Simulation summary

## low-density amorphous InGaZnO$_{4}$ (5.53 g/cm³), O atom (bonded to 1 In and 2 Ga; 3.44 Å from the defect) at an O vacancy holding one H (charge +1; as H on metal; the missing O was bonded to 1 Ga and 2 Zn; nearest metals Ga at 1.7 Å, Zn at 2.0 Å, Ga at 3.0 Å, Zn at 3.1 Å and Ga at 3.7 Å)
HSE06 on r2SCAN geometries results
remark: such values missed their lab check; a learned potential made the glass
¹⁷O NMR quadrupolar coupling parameter C_Q: 5.72 MHz